First-principles data

Task: estimate the MVS result for magnesium hafnium fluoride (MgHfF<sub>6</sub>) in P-31c.
Answer: calculated energy band gap 8.92 eV